DFT results

(10-10) Y6GaAs2 surface (P-62m), 13.6 Å film / HISS (remark: doubtful: it includes the strain energy of another functional's geometry) / E_surf 0.6 J/m^2